crystal  symmetry  method  result  experiment
L12 Ni$_3$Co  Pm$\bar{3}$m  DFT (r2SCAN)  crystallographic density D$_x$ 9.16 g/cm^3; decomposition energy (negative if stable) 29 meV per atom; cohesive energy 4.66 eV per atom; DOS at E$_F$ 1.27 per eV per atom  -
PbIn₇Ga₂₄N₃₂  P4̄3m  r²SCANh  crystallographic density D$_x$ 6.58 g/cm^3; decomposition energy (negative if stable) 102 meV per atom  -
Ta$_2$Zr$_4$C$_5$  C2/m  DFT (r2SCAN)  crystallographic density D$_x$ 8.83 g/cm^3; decomposition energy (negative if stable) -1 meV per atom; cohesive energy 7.88 eV per atom; DOS at E$_F$ 0.25 per eV per atom  -
AlK$_3$Te$_3$  P2$_1$/c  r²SCAN+rVV10  crystallographic density D$_x$ 3.39 g/cm^3; decomposition energy (negative if stable) -52 meV per atom; cohesive energy 3.12 eV per atom  -
A15 V3Ge  Pm-3n  r²SCAN+rVV10  crystallographic density D$_x$ 7.10 g/cm^3; decomposition energy (negative if stable) -74 meV per atom; cohesive energy 5.12 eV per atom; DOS at E$_F$ 1.31 per eV per atom  -
ZnNaKP$_2$O$_7$  P2$_1$/c  DFT (r2SCAN)  crystallographic density D$_x$ 2.96 g/cm^3; decomposition energy (negative if stable) -3 meV per atom; cohesive energy 4.87 eV per atom  -
clinopyroxene MgGeO3  C2/c  DFT (r2SCAN)  crystallographic density D$_x$ 4.43 g/cm^3; decomposition energy (negative if stable) -3 meV per atom; cohesive energy 5.15 eV per atom  MgGeO3 (ilmenite, R-3): density 4.97 g/cm³
In$_3$AsS$_3$  Cm  r²SCAN+rVV10  crystallographic density D$_x$ 4.47 g/cm^3; decomposition energy (negative if stable) 73 meV per atom; cohesive energy 3.47 eV per atom  -